- hexagonal Ca3AsP2 [P-62m, No. 189], substitutional Ga impurity at the As site, 1 out of 6: HSE06 hybrid DFT computed widest gap in the density of states around EF 0.552 eV, computed electronic gap between occupied and empty levels 0.552 eV, total magnetic moment per cell 2 μ_B, maximum atom-resolved spin moment 0.309 μ_B
- rhombohedral NbAu4 [R-3m, No. 166], (10-11) facet, 10.0 Å thick film: r2SCAN meta-GGA average DOS within approximately ±0.2 eV of the Fermi level 0.390 states/eV per atom
- tetragonal Sc3Pd2 [P4/mbm, No. 127], (100) facet, 10.9 Å thick film: HSE06 hybrid DFT vacuum work function 3.52 eV
- vacancy-ordered double perovskite Rb2ZrCl6 [Fm-3m, No. 225], neutral vacant Zr site, 36 atoms/cell: PBEsol+SOC total magnetic moment per cell 3.99 μ_B, maximum atom-resolved spin moment 0.460 μ_B, largest absolute orbital contribution to an atom's magnetic moment 0.060 μ_B
- orthorhombic Pd10Sn2TeSe3 [Amm2, No. 38]: PET-OMat-S (machine-learned potential) (remark: doubtful: it includes the strain energy of another functional's geometry) ΔEf -0.42 eV/atom
- Sr2HfS4 [Pbam], (100) surface, 7.3 Å film: r2SCAN meta-GGA γ_surf 0.91 J/m2
- Ca2Ag [P-62m], (10-10) surface, 7.1 Å film: DFT (PBEsol) vacuum work function 2.79 eV
- CsCl-type CaPd [Pm-3m, No. 221]: HSE06 hybrid DFT average DOS within approximately ±0.4 eV of the Fermi level 0.326 states/eV per atom